crystal  space group  system  method  remark  result
clean (1-102) face of Al2O3 in the alpha phase  -  Br atom (bonded to Al of the surface; accepting an H bond from O) of reacted HBr (split into Br (on Al) and H (on O)), coverage 0.82 per nm²  r2SCAN ΔSCF on r2SCAN+rVV10 geometries  its lab check passed, but had no case like this; other products may be lower  core-level Br 3d5/2 binding energy (from the vacuum level of the adsorbate-free surface, calibrated to one measured line) 73.82 eV
indium zinc oxide (amorphous, 5 In per 1 Zn)  -  O atom (neighbours In at 2.03 Å (which has 5 O), In at 2.06 Å (5 O), In at 2.12 Å (5 O)), defect-free, quenched sample 5, 1 eV broadening, energy scale calibrated to ZnO's measured peak  r2SCAN with half a core hole  not checked against measurements; a learned potential made the glass  peak cross-section of the O K-edge absorption (1st of 3 peaks) 1.20 Mb; peak cross-section of the O K-edge absorption (2nd of 3 peaks) 0.93 Mb; peak cross-section of the O K-edge absorption (3rd of 3 peaks) 0.49 Mb
reaction Ir(hfac)(CO)2* → Ir(hfac)(CO)* + CO* on Ir(111) precovered with 6.2 CH3 per nm²  -  1.61 nm² cell, hfac: hexafluoroacetylacetonate  harmonic transition-state theory on r2SCAN+rVV10//rev-vdW-DF2  the same calculation in rev-vdW-DF2 missed its lab check on clean surfaces' barriers; may be too fast, as any rise to the separated fragments isn't counted  log10 of the forward rate constant in s⁻¹ (200 °C) 10.0; log10 of the forward rate constant in s⁻¹ (300 °C) 10.5; log10 of the forward rate constant in s⁻¹ (400 °C) 10.9; log10 of the reaction probability per collision from the gas (300 °C, if the layer doesn't block it) 0.0
NiSi  Pnma  randomly placed Hf atoms on Si sites, 3.1 per 100 lattice sites, or 6% of the Si sites  DFT-PBEsol  many defects may have changed form on relaxing  density 6.64 g/cm³; volume change from the perfect crystal with as many sites (uncertain by 0.5 points or more) 1.7 %
indium zinc oxide (amorphous, 2 In per 1 Zn)  -  In atom (neighbours O at 2.01, 2.10, 2.11 and 2.13 Å; nearest metal In at 3.19 Å; 2.47 Å from the defect) at an O vacancy (charge +2; the missing O was bonded to 4 In; nearest metals In at 2.3 Å, In at 2.4 Å, In at 2.5 Å, In at 2.8 Å and Zn at 3.4 Å)  DFT-r2SCAN  such values missed their lab check, which had only other elements; a learned potential made the glass  quadrupole coupling C_Q of ¹¹⁵In -225 MHz; field-gradient asymmetry η 0.88
gallium zinc oxide (amorphous, 1 Ga per 1 Zn)  -  Zn atom (bonded to 4 O at 1.89 to 2.04 Å), defect-free, quenched sample 4  LAK on r2SCAN geometries  such values missed their lab check; a learned potential made the glass  quadrupole coupling C_Q of ⁶⁷Zn 13.7 MHz
4H-SiC:Pb (P63mc, [Pb] = 1.3×10²¹ cm⁻³, 2.78% of C sites)  -  periodic array of neutral dopants, site beside 4 Si (hexagonal), at the undoped r2SCAN lattice, site symmetry 3m, no spin-orbit coupling  LAK on r2SCAN geometries  not checked against measurements; another form is close in energy, and other methods may prefer it  shift of the valence band edge on doping (aligned at the host's cores) -0.208 eV; spectral weight kept by the valence band edge 79 %; share of the valence band edge on Pb 1.1 %; shift of the conduction band edge on doping (aligned at the host's cores) -0.113 eV; spectral weight kept by the conduction band edge 88 %; share of the conduction band edge on Pb 5.5 %
amorphous In-Ga-Zn oxide (In:Ga:Zn = 5:1:6)  -  hydroxyl's O at interstitial H (charge -1; with two electrons trapped on metals)  HSE06 ΔSCF on r2SCAN geometries  a learned potential made the glass; without the cell's charged background, about 0.2 eV higher per unit of positive charge; most sites may ionize in a larger cell; some sites aren't minima in HSE06; most sites include a lasting rearrangement of the glass; most sites are probably less stable than at charge +1  core-level O 1s binding-energy shift (relative to its element's mean in the defect-free film, mean over the 7 sites where it's bonded to 1 In and 2 Zn) 1.52 eV
cleavage of CH3 from Si(CH3)2(OC(CH3)(CHC(CH3)(O))) to form Si(CH3)(OC(CH3)(CHC(CH3)(O))) on Pt(111) (reactant and both products adsorbed)  -  -  harmonic transition-state theory on RPBE//rev-vdW-DF2  -  log10 of the forward rate constant in s⁻¹ (200 °C) 6.5; log10 of the forward rate constant in s⁻¹ (300 °C) 7.5; log10 of the forward rate constant in s⁻¹ (400 °C) 8.2; log10 of the backward rate constant in s⁻¹ (300 °C, per site at unit coverages) 2.2
Br + AlH(CH3)2 → HBr + AlH(CH2)(CH3) (abstraction, gas phase)  -  -  PBE0-D3(BJ)//ωB97X-D3(BJ)  -  reaction enthalpy at 298 K 41.5 kJ/mol
crystalline AlP (F-43m) containing 6.25 S_P impurities per hundred P sites (1.5×10²¹ cm⁻³)  -  periodic array of neutral dopants, at the undoped r2SCAN lattice, no spin-orbit coupling  TASK on r2SCAN geometries  not checked against measurements  Fermi level above the conduction band edge (undoped host with as many electrons in jellium) 0.567 eV
intermediate complex in the ligand exchange Ga(C2H5)3 + Ga(CH3)3 → Ga(C2H5)2(CH3) + Ga(C2H5)(CH3)2 in the gas phase  -  singlet, with both the old and the new bonds, off the path  ωB97X-D3(BJ)  -  Ga-C distance (shorter bond that the reaction breaks) 2.10 Å; Ga-C Mayer bond order (shorter bond that the reaction breaks) 0.70; Ga-C distance (longer bond that the reaction breaks) 2.11 Å; Ga-C Mayer bond order (longer bond that the reaction breaks) 0.69; Ga-C distance (shorter bond that the reaction forms) 2.32 Å; Ga-C Mayer bond order (shorter bond that the reaction forms) 0.39
Cu  Fm-3m, No. 225  randomly placed Re atoms on Cu sites, 12.0 per 100 lattice sites  DFT-PBEsol  -  typical distance from Re to the nearest Re 2.45 Å; typical distance from Re to the nearest Cu 2.55 Å; typical distance from Cu to the nearest Cu 2.50 Å
monolayer GaS on a polar monolayer of CuGaP2Se6  -  √3×√3 on 1×1 cells, rotated by 30°, the polar layer strained to fit, the polar layer's dipole away from GaS, which lies on its side without the Cu  r2SCAN+rVV10  not checked against measurements  conduction band offset (GaS's edge minus the polar layer's) 0.724 eV; conduction band edge of GaS relative to the vacuum below the polar layer -3.324 eV
amorphous Al2O3 on amorphous InGa3Zn2O8  -  Al atom (bonded to 4 O at 1.76 to 2.02 Å and 1 S at 2.26 Å; bonded to the added S; 0.1 Å into the amorphous InGa3Zn2O8 from the interface) at an O vacancy with added S (charge 0; 0.6 Å into the amorphous Al2O3 from the interface) in a stack  PBEsol ΔSCF on HSE06 geometries  atoms' shifts narrowly missed their lab check; one small model of the interface; includes a wider rearrangement of the stack; the frozen core made Al's shifts 12% off in test molecules  core-level Al 2p binding-energy shift (relative to the same atom without the defect) -0.07 eV; initial-state part of the Al 2p shift (relative to the same atom without the defect) 0.16 eV; final-state (screening) part of the Al 2p shift (relative to the same atom without the defect) -0.23 eV
In-Ga-Zn oxide (amorphous, 3:1:1 metal atomic ratio)  -  In atom (bonded to 5 O and 1 H; to 6 O without the defect; 2.00 Å from the defect) at interstitial H (charge -1; as H on metal; nearest metals In at 1.9 Å, In at 2.0 Å, Zn at 2.7 Å, Ga at 2.9 Å and In at 3.4 Å)  HSE06 on r2SCAN geometries  such values missed their lab check, which had only other elements; a learned potential made the glass; usually not the lowest form at this charge  quadrupole coupling C_Q of ¹¹⁵In 197 MHz
β-Si3N4(10-10) with 4.5 NH2 and 4.5 NH per nm², after adsorbing 3.0 HCl per nm²  -  reaction HCl(g) → HCl(surface, split or whole), 1.32 nm² cell  HSE06//r2SCAN+rVV10  not checked against measurements  mean reaction energy (from zero up to this coverage) -1.06 eV; mean reaction energy (from 1.5 per nm² up to this coverage) -0.93 eV
MgO  -  substitutional vanadium impurity at the magnesium site, neutral, 3 unpaired electrons  r2SCAN + T-matrix  not checked against measurements; leaves out scattering by the defect's spin or reorientation  lowest resonant phonon-scattering frequency (sharp or broad, from the scattering phase shifts) 14 THz
wurtzite Ga0.67Sc0.33N(0001) capacitor with short-circuited Cu(111) electrodes  -  8 cation planes thick, ordered alloy with zigzag chains of the rarer cation, fcc Cu strained to fit the film, abrupt single-domain model  r2SCAN+rVV10  not checked against measurements  out-of-plane electric field in the film (negative if it opposes the polarization) 0.1 MV/cm
gaseous B(iPr)3  -  name: triisopropylborane  ωB97X-D3(BJ)  -  B-C distance (center to ligand) 1.586 Å; C-B-C angle 120 degrees
subsurface O migration toward the (111) surface of Pd  -  the most weakly bound atom of an adsorbed layer of 5.0 O atoms/nm² (3 per cell), with the others left on the surface, from its most stable site up to 2.15 Å deep to that on the surface  RPBE + harmonic transition-state theory on rescaled rev-vdW-DF2 geometries and vibrations  not checked against measurements  log10 of the rate constant in s⁻¹ (200 °C) 12.3; log10 of the rate constant in s⁻¹ (300 °C) 12.4; log10 of the rate constant in s⁻¹ (400 °C) 12.5
In-Ga-Zn oxide (amorphous, 1:2:1 metal atomic ratio)  -  Zn atom (bonded to 4 O; 2.76 Å from the defect) at an O vacancy holding one H (charge +1; as H on metal; the missing O was bonded to 1 In and 2 Ga; nearest metals Ga at 1.9 Å, In at 2.1 Å, Ga at 2.4 Å, Zn at 2.8 Å and In at 3.6 Å)  DFT-r2SCAN  such values missed their lab check; a learned potential made the glass  quadrupole coupling C_Q of ⁶⁷Zn 14.4 MHz; field-gradient asymmetry η 0.26
clean α-quartz SiO2(0001), reconstructed with Si–O–Si bridges  -  C atom (in C9H24HfN3; bonded to 3 H and N; one of 3 alike) of the adsorbed product of the step Hf(NEtMe)4 → Hf(NEtMe)3* + NEtMe*, coverage 0.70 per nm²  PBEsol ΔSCF on r2SCAN+rVV10 geometries  not checked against measurements; the product may have lower forms  core-level C 1s binding-energy shift (relative to C bonded to 3 H and N in gaseous Hf(NEtMe)4, a mean over 4 such atoms) 0.28 eV
reaction TiCpCl3* → TiCpCl2* + Cl* on Al-terminated Al3Ti(110) precovered with 17.1 Al per nm²  -  1.4 nm² cell  rev-vdW-DF2  this method missed its lab check on clean surfaces' barriers; the path may rise further; only an estimate, as no saddle converged  activation barrier from the adsorbed reactant 0.20 eV; energy of the transition state relative to the gas-phase reactant -0.57 eV